First-principles data

Task: estimate the PBEsol result for the point defect V_Ir[0] in InIrO4 (P2/c) (supercell size: 24 atoms, reference: pure elements).
Answer: E_form 5.71 eV

Task: estimate the MS-PBEl result for the point defect H_i[0] in CaIn9Sc2 (P4/mmm) (supercell size: 24 atoms, reference: pure elements) (remark: doubtful: it includes the strain energy of another functional's geometry).
Answer: E_form 0.64 eV